{"compound": "α-cristobalite SiO2(101) with 4.9 single silanols per nm²", "system": "band of the O-H stretch of weakly hydrogen-bonded OH bonded to Si (the higher in wavenumber of 2 such; one mode per cell) at the reacting site before the step Hf-O-H* + TiCl4 → Hf-O-TiCl3* + HCl (earlier: HfCl4 binds at O-H and loses Cl as HCl, then H2O replaces the grafted group's Cl with OH, releasing HCl (three times)), 1.6 nm² cell", "method": "PBEsol", "remark": "such values missed their lab check in r2SCAN+rVV10", "harmonic wavenumber [cm^-1]": 3617}